Calculated properties

gaseous Cu2(C6H6F9O3P)4(O2CCF3)2 in the saturated vapor over solid Cu2(C6H6F9O3P)4(O2CCF3)2 (C6H6F9O3P has SMILES FC(F)(F)COP(OCC(F)(F)F)OCC(F)(F)F), molecular crystal, space group P21/c, 2 formula units per primitive cell, an ordered model of a disordered crystal by rev-vdW-DF2 (remark: this method missed its lab check on differences between like compounds; melting and decomposition are ignored; this method overstates metal-organics' vapor pressures, on average over tenfold; a very soft mode may overstate the entropy and pressure; this functional's sublimation energies depend on the pseudopotentials) => mole fraction (at the temperature where the vapor pressure is 1 Torr) 0.099